{"formula": "4H-silicon carbide", "case": "substitutional yttrium impurity at the silicon site, 4H phase, silicon k position, q = -1, 1×10²⁶ defects/m³, no scattering by free electrons or holes", "xc": "r2SCAN + T-matrix and Boltzmann transport", "remark": "this method missed its lab check on dopants that give free carriers; the defect's scattering is probably a little low", "300 K lattice thermal conductivity k⊥c [W/mK]": 166, "lattice contribution to the thermal conductivity in the c direction at 300 K [W/mK]": 142}
{"formula": "diamond cubic silicon", "case": "tungsten on a lattice site, charge 0, spin 1, about Td symmetry, nucleus: Si with 4 Si at 2.36 Å, 4.53 Å from the atom with the most spin, mean of 12 alike", "xc": "HSE", "remark": "the isotropic part lacks core polarization", "isotropic hyperfine interaction with the ²⁹Si nucleus [MHz]": 0.94, "²⁹Si dipolar hyperfine coupling T (A∥ = a_iso + 2T) [MHz]": -0.16}
{"formula": "otherwise clean Ge(001)-(2×1) surface", "case": "band of the Ge-H stretch of GeH bonded to three Ge (one mode per cell) at the reacting site before the step I* + H* → HI(g) (at facing atoms of two dimer rows (Ge-I and Ge-H)), slab model with a cell area of 2.6 nm²", "xc": "rev-vdW-DF2", "average length of the stretching bonds [Å]": 1.553}
{"formula": "antiparallel bilayer of CdI2-type PbCl2 on InSe in AbbA BaC stacking", "case": "stacking order: bottom → top, anions: uppercase, in-plane lattices: strained to match", "xc": "DFT-LDA", "remark": "not checked against measurements", "interlayer spacing d (between the facing atomic planes) [Å]": 2.817, "Δφ (electrostatic potential in vacuum, above minus below) [mV]": 52.1, "interlayer shear mode (SM) frequency for rigid layers [cm⁻¹]": 14.3, "rigid-layer breathing mode frequency [cm⁻¹]": 26.2}
{"formula": "amorphous Ga-Zn-O with Ga:Zn = 5:1", "case": "O atom (neighbours Ga at 1.81 Å (which has 4 O), Ga at 1.84 Å (4 O), Zn at 2.12 Å (5 O); 2.68 Å from the defect) at an O vacancy holding one H (charge +1; as H on metal; the missing O was bonded to 3 Ga; nearest metals Ga at 2.0 Å, Ga at 2.4 Å, Ga at 2.5 Å, Ga at 3.1 Å and Zn at 3.5 Å)", "xc": "HSE06 on r2SCAN geometries", "remark": "such values missed their lab check; a learned potential made the glass", "¹⁷O quadrupole coupling constant (C_Q) [MHz]": 5.33, "electric field gradient asymmetry parameter": 0.63}
{"formula": "HF-promoted aqueous hydrolysis of the Si–H bond in a Si(SiH3)3-H cluster representing silicon", "case": "1 M etchant, 3 more waters treated explicitly, associative channel", "xc": "ωB97M-V/C-PCM//B3LYP-D4", "remark": "this method missed its lab check", "activation free energy at 25 °C (largest rise from the reactants or any earlier minimum) [kJ mol⁻¹]": 152.4, "log10 k (Eyring, per bond, k in s⁻¹, 25 °C, 1 M etchant)": -13.9}
{"formula": "rock salt AlN with Sc on 33.3% of the cation sites", "case": "stress-free, one quasi-random Al32Sc16N48 cell", "xc": "HSE06 on r2SCAN+rVV10 geometries", "remark": "the same calculation in r2SCAN+rVV10 missed its lab check", "relative energy (wurtzite phase = 0) [meV per formula unit]": 124.7}
{"formula": "pristine Mo(110)", "case": "Al atom (in C4H10AlO; bonded to O and C, and to 2 Mo of the surface) of reacted AlMe2(OiPr) (split into C4H10AlO (on Mo) and CH3 (on Mo)), adsorbate coverage of 0.89 per nm²", "xc": "r2SCAN ΔSCF on r2SCAN+rVV10 geometries", "remark": "its lab check passed, but had no case like this; its calibration, in a metal, may not carry over; other products may be lower", "Al 2p3/2 binding energy (referenced to the Fermi level, calibrated to one measured line) [eV]": 72.53}
{"formula": "wurtzite GaN", "sg": "P63mc", "case": "interstitial N, in its lowest form at each charge", "xc": "DD-r2SCAN", "remark": "not checked against measurements", "trap level Et − Ev (0/+1) [eV]": 2.25, "pressure coefficient of ε(+1/0) − EV [meV/GPa]": -5, "pressure coefficient of the (+1/0) transition level relative to the conduction band, as depth below the CBM [meV/GPa]": 43}
{"formula": "am-In2O3", "case": "In atom (bonded to 6 O; 2.54 Å from the defect) at interstitial H (charge -1; as H on metal; nearest metals In at 1.8 Å, In at 2.3 Å, In at 2.5 Å, In at 2.5 Å and In at 3.2 Å)", "xc": "LAK on r2SCAN geometries", "remark": "such values missed their lab check, which had only other elements; a learned potential made the glass; usually not the lowest form at this charge", "¹¹⁵In NMR quadrupolar coupling parameter C_Q [MHz]": 199}
{"formula": "Ru(0001)-(2×2) with 0.25 ML of O in hcp sites", "case": "Al atom (bonded to O and 2 C, and to O of the surface) of intact adsorbed AlMe2(OiPr), adsorbate coverage of 0.99 per nm²", "xc": "r2SCAN ΔSCF on r2SCAN+rVV10 geometries", "remark": "its lab check passed, but had no case like this; its calibration, in a metal, may not carry over", "Al 2p3/2 binding energy (referenced to the Fermi level, calibrated to one measured line) [eV]": 72.59}
{"formula": "am-InGaZnO4", "case": "O atom (bonded to 1 In and 2 Zn; 3.64 Å from the defect) at an O vacancy holding one H (charge -1; as H on metal; the missing O was bonded to 2 Ga and 2 Zn; nearest metals Zn at 2.0 Å, Ga at 2.0 Å, Zn at 2.0 Å, Ga at 2.4 Å and Zn at 3.3 Å)", "xc": "r²SCAN", "remark": "such values missed their lab check; a learned potential made the glass; metals trap two of the electrons, and in HSE06 such forms are almost never as stable as charge +1", "¹⁷O quadrupole coupling constant (C_Q) [MHz]": 5.27, "electric field gradient asymmetry parameter": 0.37}
{"formula": "cubic gallium phosphide (GaP)", "sg": "F-43m", "case": "Sn_Ga at the Ga core of the Lomer edge dislocation, Burgers vector 1/2⟨110⟩, line along ⟨110⟩, glide plane (001), core structure: 5/7 ring, one defect per 15.4 Å of line", "xc": "r²SCAN", "remark": "the crystal between the cell's cores is strongly sheared", "nearest-neighbor distance of Sn at the dislocation core, charge state +1 [Å]": 2.47, "Löwdin atomic charge of Sn at the dislocation core (defect charge state +1) [e]": 0.45, "distance of the lowest-energy site from the dislocation core centre, charge state +1 [Å]": 2.1, "excess Voronoi volume, in the undecorated dislocation core, of the lowest-energy site for defect charge +1 [%]": 3.7}
{"formula": "cubic tantalum (Ta)", "sg": "Im-3m", "case": "vacancy-mediated jump of one Ag solute atom into an adjacent vacant Ta site, d = 2.86 Å, Δ(x, y, z) = (0.5, 0.5, 0.5) in fractional coordinates", "xc": "RPBE + a wind-force scattering model", "remark": "the same calculation in r2SCAN missed its lab check; the calculated sign isn't robust; its sign is often wrong in transition metals", "electron-wind coefficient K = Z*_wind ρ for current along the jump (negative for a push along the electron flow) [μΩ cm]": 37}
{"formula": "amorphous indium gallium zinc oxide with an atomic ratio of In:Ga:Zn = 1:2:1", "case": "O atom (bonded to 1 In, 2 Ga and 1 Zn; 2.80 Å from the defect) at interstitial H (charge -1; as H on metal; nearest metals Ga at 1.6 Å, Zn at 2.1 Å, Ga at 2.7 Å, Ga at 3.1 Å and Ga at 3.2 Å)", "xc": "r²SCAN", "remark": "such values missed their lab check; a learned potential made the glass; usually not the lowest form at this charge; includes a lasting rearrangement of the glass", "¹⁷O quadrupole coupling constant (C_Q) [MHz]": -2.58, "electric field gradient asymmetry parameter": 0.64}
{"formula": "a 6-atom Ru cluster on Rh(111)", "case": "lowest heaped or upright form", "xc": "GGA-PBEsol", "remark": "its magnetic state differs between methods", "minimum Ru-Ru interatomic distance in the cluster [Å]": 2.34, "shortest bond length to surface Rh [Å]": 2.44, "cluster net charge from Bader analysis [e]": 0.60, "net spin magnetisation of the cluster by Hirshfeld partitioning [μB]": 0.0, "E_adh, frozen free-cluster reference (positive = bound) [eV]": 15.34}
{"formula": "gas-phase dissociative ionization e⁻ + CH2NMe2 → NMe2⁺ + CH2 + 2 e⁻", "case": "parent molecule: dimethylaminomethyl radical", "xc": "B2GP-PLYP-D3(BJ)//ωB97X-D3(BJ)", "remark": "not checked against measurements; a ground state's spin is unsure; the ion is taken intact, though it has a lower isomer", "0 K thermochemical threshold energy [eV]": 12.88}
{"formula": "wurtzite aluminum nitride", "sg": "P63mc", "case": "substitutional manganese impurity at the aluminum site, q = +2, 2 unpaired spins", "xc": "r²SCAN", "Mn self-force constant along the softest principal axis [eV/Å²]": 26.6, "on-site force constant of Mn along the intermediate principal axis [eV/Å²]": 31.0, "Mn self-force constant along the stiffest principal axis [eV/Å²]": 31.0}
{"formula": "complex of Mo_Te and an adjacent in-plane V_Te in a free-standing 2H-phase MoTe2 monolayer", "xc": "dielectric-dependent range-separated hybrid r2SCAN", "most stable charge state for EF at midgap [e]": 0.00, "highest stable charge state [e]": 1, "minimum stable defect charge q_min [e]": -1}
{"formula": "the gas-phase dissociative electron attachment e⁻ + Zn(NHtBu) → Zn + NHtBu⁻", "xc": "r2SCAN-D4//ωB97X-D3(BJ)", "remark": "not checked against measurements", "0 K thermochemical threshold energy [eV]": 0.23}
{"formula": "reaction cyclo[C(C)CCHCHCH]* → cyclo[CCCHCHCH]* + C* on Al/Ni-terminated NiAl(110)", "xc": "harmonic transition-state theory on r2SCAN+rVV10//rev-vdW-DF2", "remark": "the same calculation in rev-vdW-DF2 missed its lab check on barriers", "decadic logarithm of the forward rate coefficient in s⁻¹ at 200 °C": 4.1, "decadic logarithm of the forward rate coefficient in s⁻¹ at 300 °C": 5.7, "decadic logarithm of the forward rate coefficient in s⁻¹ at 400 °C": 6.8, "log10 of the reverse rate constant in s⁻¹ at 300 °C, per site at unit coverages": 5.8}
{"formula": "gaseous GaH3(NCMe)", "case": "name: (acetonitrile)trihydridogallium", "xc": "ωB97M-V without VV10//ωB97X-D3(BJ)", "dipole moment μ [D]": 7.53}
{"formula": "hexagonal lanthanum oxide", "sg": "P-3m1", "case": "substitutional scandium impurity at the lanthanum site", "xc": "HSE", "d_min(Sc–O), q = -2 [Å]": 1.98, "off-center distance of the Sc dopant, charge state -2 [Å]": 0.47}
{"formula": "(101) facet of SiO2 in the α-cristobalite phase capped with 4.9 NH2 per nm²", "case": "Hf atom (in C9H24HfN3; bonded to 3 N, and to 2 N of the surface) of the adsorbed product of the step N-H* + Hf(NEtMe)4 → N-Hf(NEtMe)3* + HNEtMe, adsorbate coverage of 0.61 per nm²", "xc": "PBEsol ΔSCF on r2SCAN+rVV10 geometries", "remark": "not checked against measurements; one of several forms of this termination; the surface is metastable, as it has a lower form; the product may have lower forms; less sure for a transition metal in a compound", "ΔBE(Hf 4f7/2) vs. Hf bonded to 4 N in Hf(NEtMe)4(g) [eV]": -0.54}
{"formula": "gaseous C2F3", "case": "name: trifluorovinyl radical", "xc": "PBE0-D3(BJ)//ωB97X-D3(BJ)", "remark": "this method's mean absolute error is over its lab check's limit", "adiabatic electron affinity EA_ad [eV]": 2.12}
{"formula": "MoF2* → MoF* + F* on the Si-terminated Mo3Si(110) surface", "xc": "rev-vdW-DF2", "remark": "this method missed its lab check", "energy barrier for the surface reaction from the adsorbed initial state [eV]": 0.07}
{"formula": "Na + Te system (two neutral atoms in free space)", "case": "lowest state found, head-on (180° c.m. scattering), c.m. energies", "xc": "scalar-relativistic PBE0", "remark": "not checked against measurements", "minimum approach distance at an energy of 1000 eV [Å]": 0.516, "minimum approach distance at an energy of 3000 eV [Å]": 0.3457}
{"formula": "orthorhombic titanium disilicide (TiSi2)", "sg": "Cmcm", "case": "slip on (010) with slip vector [001], slip between atomic layers separated by 1.58 Å, b > c > a", "xc": "r²SCAN", "remark": "not checked against measurements", "γus (normal relaxation only) [mJ/m²]": 2317, "fractional slip displacement at the energy maximum, relaxed only along the plane normal": 0.5, "peak restoring shear stress from the GSFE curve, normal-only relaxation [GPa]": 28.93}
{"formula": "Br + Sn system (two neutral atoms in free space)", "case": "most stable electronic state found, E = 0 for the dissociated atoms", "xc": "scalar-relativistic LDA", "remark": "not checked against measurements", "two-body interaction energy at 0.3 Å separation [eV]": 10389.6, "two-body interaction energy at 0.35 Å separation [eV]": 7053.2, "two-body interaction energy at 0.4 Å separation [eV]": 4978.8, "two-body interaction energy at 0.45 Å separation [eV]": 3503.5, "two-body interaction energy at 0.5 Å separation [eV]": 2533.0, "two-body interaction energy at 0.6 Å separation [eV]": 1434.0}
{"formula": "gas-phase reaction TaF4(OiPr) → TaF3(OiPr) + F", "xc": "ωB97M(2)//PBE0-D3(BJ)", "bond dissociation enthalpy at 298 K [kJ mol⁻¹]": 583.3}
{"formula": "a regular O atom near the interface of amorphous HfO2 on amorphous InGaZnO4", "case": "2.7 Å into the amorphous InGaZnO4 from interface 1, total charge +1, reaction: O-H → H on another O, sought towards the channel's middle", "xc": "HSE", "remark": "one path at one site in one model; may include a change elsewhere in the stack; not checked against measurements", "Ea (forward) [eV]": 0.77, "ETS − EFS [eV]": 0.36, "energy change of the reaction (products minus reactants) [eV]": 0.41}
{"formula": "reaction Ir(acac)(CO)2(g) → Ir(s) + 3/2 C2H4(g) + 4 CO(g) + 1/2 H2(g)", "case": "acac: acetylacetonate", "xc": "ωB97M-V with measured sublimation enthalpies", "remark": "this method missed its lab check", "ΔH_298K for the reaction [eV]": 3.09}